According to r²SCAN, a thin (001)-oriented layer of CaCrO$_3$ (about 8 Å thick) (remark: not the ground state) has a vacuum work function of 5.24 eV.

At the HSE06 level, aluminum on the zinc site (AlZn) (site 1 of 3) in CuPd$_3$Sr$_2$Zn$_4$ [P-4m2] (12.5% Al) shows an electronic density of states near the Fermi level (within about 0.4 eV) of 0.368 states/eV per atom.

According to GGA-PBEsol, a neutral Pd vacancy (next to 2 Ca, 2 Nb and 8 Pd) in CaNbPd6 [P4/mmm] (32-atom cell) (remark: doubtful) has an electronic density of states near the Fermi level (within about 0.4 eV) of 0.415 states/eV per atom.

According to HSE12s+SOC, a (1 0 0)-oriented surface of Cd$_2$Mg$_2$S$_5$Zn [Imm2] (4.0 Å film) has a valence band maximum below the vacuum level of 6.87 eV.

At the HISS+SOC level, CoSiTa$_4$ [I422] shows an electronic density of states near the Fermi level (within about 0.2 eV) of 0.635 states/eV per atom.

At the r²SCAN level, aluminum on the vanadium site (Al$_{V}$) in palmierite-type strontium orthovanadate (25% Al) shows a lattice constant a of 5.605 Å, a length of lattice vector c of 20.20 Å and a per-atom volume change ΔV/V$_0$ of 0.246 %.

At the r2SCAN+rVV10 level, rhodium on the germanium site (RhGe) in Cu$_2$GeTe$_4$Zn [I-4] (1 in 4) shows a calculated HOMO-LUMO gap of 0.000 eV.

According to SOGGA, a (0 0 1)-oriented surface of ScW [P4/nmm] (7.5 Å film) has a vacuum work function of 2.96 eV.

According to RS-DDH, a neutral missing oxygen atom (VO) (4-fold site) in BiNbO$_6$Sr$_2$ [R3] (30-atom cell) has a calculated HOMO-LUMO gap of 2.042 eV.

According to r2SCAN+D3(BJ), a 2D slab of cobalt dioxide [R-3m] (4 layers) has an electronic density of states near the Fermi level (within about 0.2 eV) of 0.642 states/eV per atom, a spin polarisation near the Fermi level of -98.78 % and a maximum local spin moment of 0.702 Bohr magnetons.

According to GGA-PBEsol, the (100) surface of Ca2MoO5 [C2] (12.9 Å film) has a surface energy of 0.99 J m-2.

At the LAK level, a neutral Na-on-As antisite (next to 4 Li and 2 Na) in Cs2NaLi3As2 [Pm] (32-atom cell) shows a calculated max. energy gap near E$_F$ of 0.317 eV and a calculated HOMO-LUMO gap of 0.316 eV.

At the r²SCAN level, a neutral gallium-on-antimony antisite (GaSb) (site 3 of 8) in Al$_7$GaSb$_8$ [Cm] (32-atom cell, from the pure elements) (remark: doubtful) shows an E$_f$ of 2.06 eV.

According to optPBE-vdW, silver on the palladium site (AgPd) (12-fold site) in GeInPd$_5$ [P4/mmm] (1 in 20) has an electronic density of states near the Fermi level (within about 0.4 eV) of 0.301 states/eV per atom.

According to r²SCAN, a thin (100)-oriented layer of AlCo$_2$Ti (about 9 Å thick (on the ordered crystal's own axes), with Ni for the outermost Al) (remark: doubtful: the cells may be in different spin or electronic states, so their differences needn't come from the stated change) has a net spin moment of 0.35 Bohr magnetons per atom.

At the r²SCAN level, indium on the titanium site (InTi) in S$_2$Se$_2$SnTi [Imm2] (1 in 6) shows a lattice constant a of 7.220 Å, a lattice parameter b of 7.525 Å, a length of lattice vector c of 10.63 Å, a mean dopant–neighbour distance over the 6 closest atoms of 2.698 Å and a per-atom volume change ΔV/V$_0$ of 1.456 %.